{"compound": "Y₆As₅S", "space_group": "C2/m", "method": "r2SCAN", "a [Å]": 7.076, "b-axis length [Å]": 12.26, "lattice constant c [Å]": 7.076}
{"compound": "CaYAuGe", "space_group": "F-43m", "system": "Ga dopant on a Ge site (GaGe), 1-in-8 replacement", "method": "optB88-vdW", "remark": "doubtful: it includes the strain energy of another functional's geometry", "ΔE_sub [eV]": 0.18}
{"compound": "Ti3Ru2", "space_group": "P4/mmm", "system": "neutral Ti-on-Ru antisite (site 2 of 2), 40-atom cell, Ru-rich", "method": "PBEsol", "ΔEf [eV]": 2.95}
{"compound": "Zn2STe", "space_group": "R3m", "system": "(11-20) surface, 4.0 Å film", "method": "r2SCAN", "calculated smallest direct gap [eV]": 3.145}
{"compound": "La₂RhAl₄Ge₂ (100)", "space_group": "I4/mmm", "system": "4.3-Å-thick slab", "method": "r2SCAN", "surface energy [J/m^2]": 1.27}
{"compound": "TeAsCl", "system": "nanosheet", "method": "HSE12s", "calculated maximum gap around the Fermi energy [eV]": 2.430, "calculated highest occupied to lowest unoccupied eigenvalue gap [eV]": 2.430}
{"compound": "LiSnS₂ (11-20)", "space_group": "R-3m", "system": "9.4-Å-thick slab", "method": "rVV10", "D(E) averaged from about 0.2 eV below to about 0.2 eV above EF [states/eV per atom]": 0.176}
{"compound": "HfZr₂TiTe₈", "space_group": "P2/m", "system": "nanosheet, 2-layer slab", "method": "r2SCAN+D3(BJ)", "mean NN distance [Å]": 2.834, "thickness between the outermost atoms [Å]": 10.32, "mean interlayer d-spacing [Å]": 6.732}
{"compound": "Nb₁₀Si₆C", "space_group": "P-31m", "system": "neutral Nb vacancy (VNb) (site 2 of 3), pure-element reservoirs, 34-atom supercell", "method": "rMS-RPBEl", "remark": "doubtful: it includes the strain energy of another functional's geometry", "ΔEf [eV]": 1.94}
{"compound": "V₃W₃Mo", "space_group": "P-1", "method": "LDA", "D(E) averaged from about 0.4 eV below to about 0.4 eV above EF [states/eV per atom]": 0.731}
{"compound": "RbLiCd₃O₄ (010)", "space_group": "Cm", "system": "5.5-Å-thick slab", "method": "HSE06", "ionization potential [eV]": 5.26}
{"compound": "RbLi₂BrCl₂", "space_group": "Immm", "method": "vdW-DF-cx", "average volume per atom [Å3/atom]": 24.8}
{"compound": "Au₇In₆Sb₂ (0001)", "space_group": "P-3m1", "system": "18.7-Å-thick slab", "method": "HISS", "remark": "doubtful", "D(E) averaged from about 0.2 eV below to about 0.2 eV above EF [states/eV per atom]": 0.334}
{"compound": "CaPdGa₁₁", "space_group": "P-1", "system": "neutral Ga vacancy (VGa) (7-fold site), pure-element reservoirs, 26-atom supercell", "method": "PBEsol", "ΔEf [eV]": 0.05}
{"compound": "MgCN₂ (11-20)", "space_group": "P6₃/mmc", "system": "4.9-Å-thick slab", "method": "PBEsol", "calculated Eg [eV]": 2.77}
{"compound": "In2PbF4", "space_group": "I4/mmm", "system": "sheet, 2 layers", "method": "rVV10", "ionization potential [eV]": 5.04}
{"compound": "ilmenite-type ZnTiO3", "space_group": "R-3", "system": "Ir substituting for Ti, 1 in 8", "method": "r2SCAN", "net spin magnetic moment per cell [μ_B]": 1, "largest atomic spin magnetic moment [μ_B]": 0.540}
{"compound": "CoPS (001)", "space_group": "P2₁/c", "system": "13.3-Å-thick slab", "method": "r2SCAN", "mean NN distance [Å]": 2.165, "distance between the top and bottom atomic planes of the slab [Å]": 11.61, "shortest interatomic distance [Å]": 2.118}
{"compound": "SnGe₂Se₂Te (110)", "space_group": "Cmc2₁", "system": "11.4-Å-thick slab", "method": "HSEsol", "calculated smallest direct gap [eV]": 1.430}
{"compound": "Ta₄ZnGaC₂", "space_group": "P-6m2", "system": "Ge dopant on a Ga site (GeGa), 1-in-4 replacement", "method": "TM", "remark": "doubtful: it includes the strain energy of another functional's geometry", "ΔE_sub [eV]": 0.13}
{"compound": "Sr2RuGaN", "space_group": "P4/mmm", "system": "neutral N vacancy, 30-atom cell", "method": "HSE06", "D(E) averaged from about 0.4 eV below to about 0.4 eV above EF [states/eV per atom]": 0.483}
{"compound": "Ge₃S₂I₂", "space_group": "C2/m", "method": "r2SCAN+rVV10", "directional harmonic mean hole mass ⟨1/mh*⟩⁻¹ [m0]": 0.163}
{"compound": "In₅Al₃Sb₈", "space_group": "Amm2", "system": "Se dopant on a Sb site (SeSb) (site 4 of 6), 1-in-16 replacement", "method": "HSE06", "remark": "doubtful: it includes the strain energy of another functional's geometry", "ΔE_sub [eV]": 0.07}
{"compound": "Ta10W8CoRu", "space_group": "I4/mmm", "method": "PBEsol", "D(E) averaged from about 0.4 eV below to about 0.4 eV above EF [states/eV per atom]": 0.642, "isotropic shear modulus μ (Hill approximation) [GPa]": 89.60, "Young's modulus (Voigt–Reuss–Hill average) [GPa]": 241.4, "highest Gamma-point phonon wavenumber of the calculated cell [cm^-1]": 218.2, "enthalpy of mixing ΔH_mix from the P4/mmm end members Ta₅W₄Ru and Ta₅W₄Co [meV atom⁻¹]": 6.429, "Poisson's ratio (Voigt–Reuss–Hill average)": 0.347}
{"compound": "VPt₄ (110)", "space_group": "I4/m", "system": "13.0-Å-thick slab", "method": "r2SCAN", "surface energy [J/m^2]": 2.31}
{"compound": "Rb2NaMnF6", "system": "(100) film, about 12 Å thick, with H for the outermost F", "method": "PBEsol", "thickness between the outermost atoms [Å]": 11.49, "separation between a replacement atom and the closest atom in the rest of the thin film [Å]": 1.603}
{"compound": "Sr₃Bi₂O (110)", "space_group": "Cmcm", "system": "11.3-Å-thick slab", "method": "r2SCAN+D3(BJ)", "calculated Eg [eV]": 0.00}
{"compound": "corundum-type V₂O₃", "space_group": "R-3c", "system": "Mg dopant on a vanadium site (Mg_V), with 25% magnesium", "method": "rVV10", "D(E) averaged from about 0.4 eV below to about 0.4 eV above EF [states/eV per atom]": 0.610, "near-EF spin polarization [%]": 87.54, "net spin magnetic moment per cell [μ_B]": 4.995, "largest atomic spin magnetic moment [μ_B]": 1.620}
{"compound": "Ca₂CdBi₂ (100)", "space_group": "Cmc2₁", "system": "4.7-Å-thick slab", "method": "HSE06", "calculated smallest direct gap [eV]": 1.110}
{"compound": "In₄Al₂P₅As", "space_group": "Pmm2", "system": "Pb dopant on an Al site (PbAl) (site 1 of 2), 1-in-4 replacement", "method": "HLE17", "remark": "doubtful: the moment doesn't fit the electron count, so bands are partly filled on this k-mesh", "net spin magnetic moment per cell [μ_B]": 0.750, "largest atomic spin magnetic moment [μ_B]": 0.099}
{"compound": "Sc3NiC4", "space_group": "Immm", "system": "Zr substituting for Sc (8-fold site), 1 in 12", "method": "HSE12s", "D(E) averaged from about 0.4 eV below to about 0.4 eV above EF [states/eV per atom]": 0.177}
{"compound": "Na2Li2SnO4", "space_group": "P-1", "method": "HSE12", "photon energy at which the absorption coefficient reaches 10 μm⁻¹ [eV]": 5.446, "reflectivity at 589 nm [%]": 6.187, "real refractive index (589 nm)": 1.662, "589 nm extinction coefficient": 0.000, "real refractive index (193 nm)": 1.905, "193 nm extinction coefficient": 0.284}